formula & space group & case & functional & remark & result \\
\hline
Na3As-type Rb$_3$Sb & - & holes & HSE06 with spin–orbit coupling & - & Seebeck coefficient α for a doping density of 1e+18/cm³ at 900 K -278 μV/K; Seebeck coefficient α for a doping density of 1e+19/cm³ at 900 K -192 μV/K; Seebeck coefficient α for a doping density of 1e+20/cm³ at 900 K 365 μV/K; Seebeck coefficient α for a doping density of 1e+21/cm³ at 900 K 211 μV/K \\
anti-CdCl2-type Cs2O & R-3m & holes & r2SCAN with spin–orbit coupling & - & Seebeck coefficient α for a doping density of 1e+18/cm³ at 900 K 869 μV/K; Seebeck coefficient α for a doping density of 1e+19/cm³ at 900 K 673 μV/K; Seebeck coefficient α for a doping density of 1e+20/cm³ at 900 K 474 μV/K; Seebeck coefficient α for a doping density of 1e+21/cm³ at 900 K 279 μV/K \\
monoclinic Sr$_2$(O$_2$)F$_2$ & C2/m & holes & r2SCAN with spin–orbit coupling & - & Seebeck coefficient α for a doping density of 1e+18/cm³ at 900 K 786 μV/K; Seebeck coefficient α for a doping density of 1e+19/cm³ at 900 K 588 μV/K; Seebeck coefficient α for a doping density of 1e+20/cm³ at 900 K 390 μV/K; Seebeck coefficient α for a doping density of 1e+21/cm³ at 900 K 200 μV/K \\
orthorhombic TiO$_2$ & Pnma & electrons & r2SCAN with spin–orbit coupling & - & Seebeck coefficient α for a doping density of 1e+18/cm³ at 900 K -800 μV/K; Seebeck coefficient α for a doping density of 1e+19/cm³ at 900 K -601 μV/K; Seebeck coefficient α for a doping density of 1e+20/cm³ at 900 K -403 μV/K; Seebeck coefficient α for a doping density of 1e+21/cm³ at 900 K -209 μV/K \\
Cs2NaAl3F12 & R-3m & electrons & r2SCAN with spin–orbit coupling & - & Seebeck coefficient α for a doping density of 1e+18/cm³ at 900 K -546 μV/K; Seebeck coefficient α for a doping density of 1e+19/cm³ at 900 K -349 μV/K; Seebeck coefficient α for a doping density of 1e+20/cm³ at 900 K -165 μV/K \\
Ba2Ca2Sb2O & I4/mmm & electrons & r2SCAN with spin–orbit coupling & The undoped crystal's own electrons and holes change the coefficient by 10 μV/K or more up to 10¹⁸ per cm³ at 600 K and up to 10¹⁸ at 900 K, and the second set's often at heavier doping and lower temperature too. Those values hang on the gap, and on giving electrons and holes the same relaxation time. r2SCAN usually makes a gap too narrow. HSE06 gives these bands a gap of 0.72 eV & Seebeck coefficient α for a doping density of 1e+18/cm³ at 900 K -196 μV/K; Seebeck coefficient α for a doping density of 1e+19/cm³ at 900 K -277 μV/K; Seebeck coefficient α for a doping density of 1e+20/cm³ at 900 K -123 μV/K \\
Ca3Rh(CN)3 & P63/m & holes & r2SCAN with spin–orbit coupling & The undoped crystal's own electrons and holes change the coefficient by 10 μV/K or more up to 10¹⁸ per cm³ at 600 K and up to 10¹⁹ at 900 K, and the second set's often at heavier doping and lower temperature too. Those values, of which some even have their sign reversed, hang on the gap, and on giving electrons and holes the same relaxation time. r2SCAN usually makes a gap too narrow. HSE06 gives these bands a gap of 1.29 eV & Seebeck coefficient α for a doping density of 1e+18/cm³ at 900 K -309 μV/K; Seebeck coefficient α for a doping density of 1e+19/cm³ at 900 K 241 μV/K; Seebeck coefficient α for a doping density of 1e+20/cm³ at 900 K 415 μV/K; Seebeck coefficient α for a doping density of 1e+21/cm³ at 900 K 218 μV/K \\
monoclinic AgAl(SO$_4$)$_2$ & C2/m & holes & r2SCAN with spin–orbit coupling & The holes are so heavy that they may hop rather than move in bands, which the calculation assumes & Seebeck coefficient α for a doping density of 1e+18/cm³ at 900 K 815 μV/K; Seebeck coefficient α for a doping density of 1e+19/cm³ at 900 K 617 μV/K; Seebeck coefficient α for a doping density of 1e+20/cm³ at 900 K 418 μV/K; Seebeck coefficient α for a doping density of 1e+21/cm³ at 900 K 216 μV/K \\